First-principles data

AlN, Si–O defect pair (SiAl–ON), -1 charge state, S = 1/2, symmetry close to Cs
functional: r²SCAN on HSE06 geometries
net spin on all the Al atoms: 0.41 electrons
net spin on all the N atoms: 0.31 electrons
net spin on all the O atoms: 0.02 electrons
net spin on all the Si atoms: 0.26 electrons

alpha-Al2O3 (R-3c), Hg on Al's site, charge +1, spin 1, about C3 symmetry
functional: PBEsol on HSE06 geometries
net spin on all the Al atoms: 0.00 electrons
net spin on all the Hg atoms: 0.42 electrons
net spin on all the O atoms: 1.58 electrons